Computed values

Crystal & Symmetry & Method & Calculated density [g/cm³] & Signed distance to the hull of all other phases (positive above) [meV/atom] & Cohesive energy [eV per atom] & DOS at the Fermi level [per eV per atom] \\
\hline
LiCuRu2O6 & Immm & r2SCAN meta-GGA & 6.14 & 31 & 4.73 & 0.20 \\